DFT results

Q: What does vdW-DF-C09 give for Ga2 Mn1 Re1 Si2 in Imma, #74 (remark: doubtful: it includes the strain energy of another functional's geometry)?
A: The ΔHf is -0.28 eV atom⁻¹.

Q: What does PBEsol give for Pd3 Rh1 in Pm-3m, #221 (lattice fixed to that of Pd3Ag) (remark: doubtful)?
A: The mean carrier speed at the Fermi energy is 2.458 10⁵ m/s.

Q: What does LDA give for In3GaSe2S2 in Cm (at 1.5 GPa)?
A: The average volume per atom is 21.9 Å^3/atom.

Task: estimate the PET-OMat-S (machine-learned potential) result for Sr2Au3Si in R-3m (remark: without LO-TO splitting).
Answer: top zone-centre optical mode 173 1/cm